Simulation summary

Formula & Symmetry & System & Functional & Remark & Result \\
\hline
Mg2MnI6 & - & neutral missing I atom in a sheet, cell size N_atoms = 36 & HISS & - & net spin moment of the cell 19 μB; largest spin moment on one atom 4.742 μB \\
VPd2 & Immm, no. 71 & (100)-oriented surface, 12.1 Å thick layer & DFT-PBEsol & - & surface energy 2.35 J/m² \\
CrB-type TaB & - & substitutional Nb on the Ta site, 1 in every 14 substituted & optB88-vdW & - & density of states within about 0.4 eV of the Fermi level 0.217 states/eV per atom \\
BeCdSe2 & Pna2_1, no. 33 & (100)-oriented surface, 13.5 Å thick layer & HISS & - & calculated band gap 3.29 eV \\
Ruddlesden-Popper Ba2SnO4 & I4/mmm & Mo substituting for Sn, 1 in 5 & DFT-r2SCAN & - & net spin moment of the cell 2 μB \\
Zr2Ni2Au & P4/mbm, no. 127 & (101)-oriented surface, 10.4 Å thick layer & HSE12s & doubtful: it includes the strain energy of another functional's geometry & surface energy 2.01 J/m² \\
Rh3Pt5 & I4/mmm, no. 139 & - & WC & - & density of states within about 0.4 eV of the Fermi level 1.613 states/eV per atom \\
Zn5SeTe4 & Cm, no. 8 & neutral missing Te atom (site 2 of 4), cell size N_atoms = 30 & HSE12s & - & calculated widest gap near the Fermi level 1.985 eV; calculated gap between filled and empty levels 1.985 eV \\
IrCuAl2 & Cmme, no. 67 & neutral Cu-on-Al antisite defect (14-fold site), cell size N_atoms = 32 & r²SCAN+SOC & - & density of states within about 0.4 eV of the Fermi level 0.183 states/eV per atom \\
NbW & P4/nmm, no. 129 & - & PET-OMat-S (machine-learned potential) & - & volume 17.1 Å³ per atom \\
LaCoIrGe2 & I-4m2, no. 119 & (100)-oriented surface, 8.2 Å thick layer & DFT-r2SCAN & - & calculated band gap 0.00 eV \\
Mg2CuAl & P4mm, no. 99 & (110)-oriented surface, 8.5 Å thick layer & DFT-HSE06 & doubtful & work function 3.85 eV \\
Ta2PdC & R-3m, no. 166 & neutral missing Pd atom, 28-atom supercell, referenced to the pure elements & PET-OMat-S (machine-learned potential) & - & formation energy 2.43 eV \\
HfTaGe & I4/mmm, no. 139 & - & DFT-HSE06 & doubtful: it includes the strain energy of another functional's geometry & formation energy -0.67 eV per atom \\
MoIrCo3Ni3 & P-4m2 & Pt substituting for Ni (next to 4 Co, 4 Ir and 4 Ni), 1 in 12 & DFT-PBEsol & - & lattice constant a 3.585 Å; lattice constant c 7.152 Å; mean distance from the doped site to its 12 nearest neighbours 2.583 Å; change in volume per atom 1.484 % \\
DyAgCu4 & I-4m2, no. 119 & - & DFT-r2SCAN & - & density of states within about 0.4 eV of the Fermi level 0.942 states/eV per atom; spin polarisation near the Fermi level -49.71 %; largest spin moment on one atom 4.770 μB \\
TiSe2 & P6_3/mmc, no. 194 & ultrathin sheet, 1 layer thick & TM & doubtful & work function 5.29 eV \\
AgC2N2H4S & P-1, no. 2 & neutral missing S atom, cell size N_atoms = 60 & DFT-HSE06 & - & calculated widest gap near the Fermi level 4.471 eV; calculated gap between filled and empty levels 4.471 eV \\
hexagonal CuS & - & - & DFT-HSE06 & - & density of states within about 0.4 eV of the Fermi level 0.234 states/eV per atom \\
Pt7Cu & Fm-3m, no. 225 & substitutional Li on the Cu site, 1 in every 4 substituted & DFT-r2SCAN & - & density of states within about 0.4 eV of the Fermi level 1.076 states/eV per atom \\
Au2CuSn3 & C2/m, no. 12 & - & PET-OMAD-S (machine-learned potential) & without LO-TO splitting & highest zone-center phonon frequency 205 cm⁻¹ \\
K2MnCl4Br2 & I4/mmm & - & PET-OMat-S (machine-learned potential) & - & lowest optical phonon at the zone centre (negative if imaginary) -25.20 cm⁻¹ \\
V2W & P6_3/mmc, no. 194 & - & r²SCAN+SOC & - & density of states within about 0.4 eV of the Fermi level 0.730 states/eV per atom \\
Zn8SSeTe6 & Pmm2, no. 25 & neutral missing Te atom (site 1 of 3), cell size N_atoms = 32 & DFT-HSE06 & - & calculated widest gap near the Fermi level 2.007 eV; calculated gap between filled and empty levels 2.007 eV \\
CoPS & Pca2_1, no. 29 & - & DFT-r2SCAN & - & mean electron effective mass 2.22 electron masses \\
Hf2Ta2NbC5 & I4/mmm, no. 139 & (110)-oriented surface, 9.0 Å thick layer & DFT-PBEsol & - & calculated band gap 0.00 eV \\
In8Ga8Te15I & Imm2, no. 44 & - & DFT-HSE06 & - & calculated gap between filled and empty levels 0.000 eV \\
La3RuTe & C2/m, no. 12 & - & DFT-PBEsol & - & density of states within about 0.2 eV of the Fermi level 0.619 states/eV per atom; shear modulus (Hill average) 23.25 GPa; Young's modulus (Hill average) 60.50 GPa; Poisson's ratio (Hill average) 0.301; longitudinal speed of sound in a polycrystal 3.300 km/s; transverse speed of sound in a polycrystal 1.761 km/s \\
As2Se3 & C2/m, no. 12 & neutral missing Se atom (site 2 of 3), cell size N_atoms = 30 & rev-vdW-DF2 & doubtful: the cell's symmetry or starting geometry may have kept it from a lower structure & mean outward shift of the defect site's first shell of neighbours 0.209 Å; largest shift of a host atom 0.555 Å \\
CaSi2 & I4_1/amd, no. 141 & substitutional Sr on the Ca site, 1 in every 18 substituted & DFT (LDA) & doubtful: it includes the strain energy of another functional's geometry & substitution energy 0.00 eV \\
monoclinic Sr2ScSbO6 & - & - & DFT-HSE06 & - & shortest distance between two atoms 1.977 Å \\
ZrTi2WN2 & Amm2, no. 38 & (010)-oriented surface, 6.9 Å thick layer & DFT-r2SCAN & - & surface energy 2.20 J/m² \\